First-principles data

Crystal  Symmetry  Case  Theory  Remark  Result  expt.
Au$_2$InSn  Pmmn  initial space group P21/m  optB88-vdW  doubtful: it includes the strain energy of another functional's geometry  formation energy -0.1 eV/atom  -
MnAlSi  Pnma  -  HSEsol  doubtful  hole mass (harmonic mean over directions) 0.999 m_e  -
FeTeBr  R3m  -  HSE  not the ground state  largest spin moment on one atom 1.747 μB  -
Mg$_2$SnSiN$_4$  I$\bar{4}$2m  -0.5% strain applied along the [001] axis  PET-OMat-S (machine-learned potential)  -  volume 12 Å³/atom  -
CO$_2$ phase I  -  pressure: 4 GPa  LDA  doubtful: the pseudopotential, basis or grid may have caused an error  mean electron effective mass 4.28 m_e  -
CdHg$_2$Zn$_2$Se$_5$  R3m  R3m-ordered, unlike-pair fraction 12%  r²SCAN  -  formation energy -0.5 eV/atom  -
Cr$_3$C$_2$  Cmcm  biaxially strained by +2% in the (001) plane  HSE  -  computed band gap 0.0 eV  unstrained Cr3C2 (Pnma): band gap 0 eV (metallic, no gap)
Au2InBi  Pmmm  -  GGA-PBEsol  -  lowest optical phonon at the zone centre (negative if imaginary) 21.41 cm⁻¹  -
CaAl$_2$Te$_4$  I422  biaxially strained by +1% in the (110) plane  CAM-B3LYP  -  computed smallest direct gap 4.855 eV  -
ZnHgV2O7  C2  C2 order with 33% unlike pairs  MS2  doubtful: it includes the strain energy of another functional's geometry  formation energy -1.7 eV/atom  -
Cs$_4$Ag$_2$AsBi  Amm2  -  HSE  -  computed band gap 1.4 eV  -
Y$_2$OS$_2$  P4/nmm  lattice parameters set to Bi$_2$OS$_2$ values  rVV10  -  shear modulus (Hill average) 18.14 GPa; Young's modulus (Hill average) 48.97 GPa; elastic constant C11 121.2 GPa; elastic constant C12 22.49 GPa; elastic constant C13 26.41 GPa  -
Pd6AuAg  P4/mmm  on the lattice of Pd6AuCu  r²SCAN  -  shear modulus (Hill average) 61.16 GPa; Young's modulus (Hill average) 167.5 GPa; elastic constant C11 260.5 GPa; elastic constant C12 188.2 GPa; elastic constant C13 192.1 GPa; elastic constant C33 259.5 GPa  -
Ca$_2$FeNi$_3$P$_4$  P$\bar{4}$m2  -  r²SCAN  not the ground state  net magnetic moment 0.3 μB/atom  -
PbMoF$_6$  R$\bar{3}$m  -  GGA-PBEsol  -  density of states within about 0.2 eV of the Fermi level 0.897 states/eV per atom; spin polarisation near the Fermi level 100 %; largest spin moment on one atom 1.673 μB  -
BaSrSc$_2$F$_{10}$  C2  -  r²SCAN  doubtful  mean electron effective mass 6.69 m_e  -